At the r2SCAN level, Zr₁₀Al₃Sb₃(101̄2) (P6̄2m) shows a surface formation energy of 1.62 J m⁻².
At the r²SCAN+U+rVV10 level, VSCl (C2/m) shows a magnetic moment of 0.67 μB per atom.
At the r2SCAN level, GeAsSe (Pnna) shows an electronic contribution to the dielectric constant from r2SCAN of 8.71.
At the r2SCAN level, Cs2AuHg (Amm2) shows a bulk modulus B0 of 11 GPa.
At the MPB, on r²SCAN with the gap of HSE06 level, Ga₂GeSe (I4̄2d) shows a minimum waveguide pitch (two guides, λ = 1550 nm) of 984 nm.
According to r²SCAN+U, CaAl₂(PO₄)₂F₂ (C2) has a bulk modulus B0 of 115 GPa.
At the r2SCAN level, LuY₃N₄ (Cmmm) shows a shear modulus G of 134 GPa and a Young's modulus of 320 GPa.
At the r²SCANh level, InAl2Sb3 (Cc) shows a magnetic moment of 0.00 μB per atom.